First-principles data

Crystal	Space group	System	Method	Result
BOF	Pnma	-	HSE06 hybrid DFT	computed Eg (direct) 8.92 eV
SrCaF4	R-3m	gap: HSE06, wavelength: 589, thickness: 500	r2SCAN with independent particles and HSE06's gap	electronic contribution to the relative permittivity at the independent-particle level 2.14
cubic antiperovskite AuRb₃O	-	-	r2SCAN meta-GGA	rigidity modulus 10.4 GPa; E-modulus 26 GPa
Nb₃Sc₂Si₄	P2₁/c	-	DFT (PBE)	enthalpy of formation -0.83 eV atom⁻¹
Ru₃KO₆	P1̄	-	r2SCAN+rVV10	enthalpy of formation -1.26 eV atom⁻¹
BiRhSc	P6̄2c	-	r2SCAN meta-GGA	V/N 20.2 Å3/atom
U₂O₄Br₃Cl	C2/m	-	r2SCAN+U	enthalpy of formation -2.33 eV atom⁻¹
Fe₂PbNaO₆	Fm3̄m	transition: Curie	r2SCAN linear response	mean-field TC from linear-response exchange parameters 869 K; linear-response Curie–Weiss temperature ΘCW 869 K; energy width of the spin-wave dispersion from a linear-response (LR) calculation 246 meV